[HSE06 on r²SCAN geometries] amorphous InGaZnO4, O atom (bonded to 2 In and 2 Zn at 2.03 to 2.22 Å), defect-free, quenched sample 5 (remark: such values missed their lab check; a learned potential made the glass): ¹⁷O quadrupolar coupling constant C_Q = 2.07 MHz
[binary-encounter-Bethe (BEB) theory on Hartree-Fock orbitals with an ωB97M-V threshold] gaseous Si(nPr)Cl2, name: dichloro(propyl)silicon (remark: not checked against measurements): electron-impact ionisation rate coefficient for Maxwellian electrons at kT = 2 eV = 4.1e-16 m³/s, electron-impact ionisation rate coefficient for Maxwellian electrons at kT = 3 eV = 3.2e-15 m³/s, electron-impact ionisation rate coefficient for Maxwellian electrons at kT = 5 eV = 2.1e-14 m³/s, electron-impact ionisation rate coefficient for Maxwellian electrons at kT = 10 eV = 1.1e-13 m³/s
[a collision-limit estimate on PBE0-D3(BJ)] gas-phase reaction ReCp(vtms)(CO)2 → ReCp(vtms)(CO) + CO, vtms: vinyltrimethylsilane (remark: not checked against measurements): common logarithm of an upper bound on the high-pressure-limit rate constant in s⁻¹ at 200 °C = -8.3, common logarithm of an upper bound on the high-pressure-limit rate constant in s⁻¹ at 300 °C = -3.8, common logarithm of an upper bound on the high-pressure-limit rate constant in s⁻¹ at 400 °C = -0.7
[r²SCAN on r²SCAN+rVV10 geometries] bare RuAl(110), surface Ru atom (bonded to 6 Al and 4 Ru, and to 2 C of the adsorbate; 0.2 Å above the adsorbate-free surface's top heavy atom) beside reacted MgCp2 (split into C5H5Mg (on Al and Ru) and C5H5 (on Ru)), coverage 1.00 per nm² (remark: other products may be lower): ground-state q_Bader(Ru) = -1.39 e, q_Bader(Ru) with the core hole (hole charge included) = -1.31 e
[LAK on r²SCAN geometries] amorphous In-Ga-Zn-O (In:Ga:Zn = 5:1:3), Zn atom (bonded to 4 O; 3.66 Å from the defect) at an O vacancy (charge 0; the missing O was bonded to 3 In and 1 Ga; nearest metals In at 2.0 Å, In at 2.1 Å, In at 2.3 Å, Ga at 2.6 Å and In at 3.5 Å) (remark: such values missed their lab check; a learned potential made the glass; it may ionize in a larger cell): ⁶⁷Zn quadrupole coupling constant (C_Q) = -22.1 MHz
[DFT-HSE06] HZO [Pc], copper replacing hafnium, polar orthorhombic phase, Hf and Zr in alternate (001) planes, charge +1, spin 2, about C1 symmetry, nucleus: Cu with 6 O at 1.94 to 2.22 Å, part of the defect and with the most spin (remark: transition-metal guests' couplings missed their lab check; this charge is never the stable one; a lower, rearranged state exists; much of the isotropic part may be the PAW potential's error; the orbital term is left out, and may be large): ⁶³Cu A-tensor eigenvalue with the smallest absolute value = -150 MHz, ⁶³Cu principal hyperfine coupling constant (intermediate in magnitude) = -173 MHz, ⁶³Cu principal hyperfine coupling constant (largest in magnitude) = -186 MHz, core-shell contribution to the ⁶³Cu isotropic HFCC = -78.1 MHz
[RPBE//r²SCAN+rVV10] H-covered Si(001)-2×1, strained by +1.5% in its plane, reaction PH3(g) + H* → PH2* + H2(g) (exchange with a surface group; the two bonds swap partners) at a surface Si atom, 2.44 nm² cell (remark: not checked against measurements): reactant adsorption energy (negative if bound) = 0.21 eV, energy of the separated products relative to the separated reactants = -0.06 eV, product-complex energy relative to the separated reactants (products adsorbed, not yet desorbed) = -0.05 eV, energy cost of desorbing the gaseous product from the surface = -0.01 eV
[transition-state theory on r²SCAN+rVV10] AlN(0001) surface terminated by NH₂ on three quarters of the top Al and by NH₃ on the remaining quarter, reaction N-H* + Hf(MeCp)2Me2 → N-Hf(MeCp)Me2* + MeCpH (Hf(MeCp)2Me2 = dimethylbis(methylcyclopentadienyl)hafnium), in-plane cell area 1.00 nm², pressure of the gas 10 Pa (remark: this method missed its lab check on sticking probabilities; a higher saddle may lie on the way; a lower path may exist; crowded by its periodic images; the polar slab has an unscreened field; with estimated vibrations): log10 of the net rate per site in s⁻¹ at 150 °C, ignoring competing reactions = -24.6, log10 of the net rate per site in s⁻¹ at 250 °C, ignoring competing reactions = -20.3, log10 of the net rate per site in s⁻¹ at 350 °C, ignoring competing reactions = -17.4, log10 of the net rate per site in s⁻¹ at 450 °C, ignoring competing reactions = -15.2
[HSE06 + Boltzmann transport with a constant mean free path] Zr₉Pt₁₁ intermetallic [I4/m], relaxed using the r2SCAN functional (remark: not checked against measurements): orbital MR (B ⊥ I, Bλ = 100 T nm, three-axis average) = 4.4 %, orbital MR (B ⊥ I, Bλ = 1000 T nm, three-axis average) = 110 %, longitudinal orbital magnetoresistance Δρ/ρ at Bℓ = 100 T nm, averaged over three axes = 2.0 %, longitudinal orbital magnetoresistance Δρ/ρ at Bℓ = 1000 T nm, averaged over three axes = 28 %
[transition-state theory on optB88-vdW//r²SCAN+rVV10] amorphous Al₂O₃ with 7.2×10¹⁴ OH/cm², reaction MoCl5 → MoCl4* + Cl* at a full inhibitor layer of methanethiol (bound by MeSH + OH* → CH3S* + H2O; 4.5 per nm²), in-plane cell area 1.11 nm², pressure of the gas 10 Pa (remark: not checked against measurements; from a constrained structure, not a true saddle; one patch of a glass that a learned potential made; the slab has a lower form; with estimated vibrations): lg(k/s⁻¹) for the reaction starting from the adsorbed state, 400 °C = -3.2
[r²SCAN+rVV10//rev-vdW-DF2] the reaction CH2NH2* → CH2* + NH2* on Si-terminated PtSi(011) (axes b < a < c) (remark: not checked against measurements): reaction energy relative to isolated adsorbed species, without coadsorbate interactions = -0.52 eV
[r²SCAN-D4//ωB97X-D3(BJ)] the gas-phase dissociative electron attachment e⁻ + WCl5(SMe) → WCl4(SMe) + Cl⁻ (remark: not checked against measurements): thermodynamic threshold energy at 0 K = -1.45 eV